First-principles data

VO2 (space group I41/amd) / BEEF-vdW / magnetic moment per atom 0.33 μ_B/atom
AlIr7 (space group Fm-3m) / r2SCAN meta-GGA / D(E) averaged from about 0.2 eV below to about 0.2 eV above EF 0.698 states/eV per atom
AlInIr2Ti2Mg2 (space group P-4m2), biaxially strained by -1% in the (001) plane / WC / computed minimum direct band gap 0.940 eV
CuAgBr6 (space group R-3) / SevenNet-l3i5 (machine-learned potential) (remark: doubtful: it relaxed to a cell whose proportions differ from the given one's by over 8%) / heat of formation -0.16 eV atom⁻¹
Sn2FeTi5O (space group Cm) / DFT (PBEsol) / magnetic moment per atom 0.27 μ_B/atom
Mg2Zn5S4Se3 (space group R3m) / HSE06 hybrid DFT / crystal density 3.976 g cm⁻³ / mean nearest-neighbour distance 2.392 Å / unit-cell edge length a 3.961 Å / lattice parameter c 68.30 Å / mean Mg-site bond distance (CN = 4) 2.492 Å
YCa2SrTe4 (space group P2/m) / MACE-MPA-0 (machine-learned potential) / G_VRH 23.63 GPa / VRH Young's modulus 58.74 GPa / Hill-averaged Poisson ratio 0.243 / polycrystalline P-wave velocity 3.779 km s⁻¹ / polycrystalline transverse sound velocity 2.202 km s⁻¹ / Debye temperature ΘD from the average sound velocity 227.5 K
CO2-III (space group Cmce), at 4 GPa / LMBJ / electron effective mass m* 1.62 m0
Co3Zn2Ga (space group P-3m1) / optPBE-vdW / heat of formation -0.09 eV atom⁻¹
BiFeTi3Sc3Sb (space group P-6) / r2SCAN meta-GGA / magnetic moment per atom 0.34 μ_B/atom
CdCu2SiSeS3 (space group P1) / SevenNet-l3i5 (machine-learned potential) (remark: without LO-TO splitting) / top zone-centre optical mode 452 cm⁻¹
Sr3Lu2O5Te (space group P4/mmm) / DFT (PBEsol) / cell volume per atom 18.5 Å³ per atom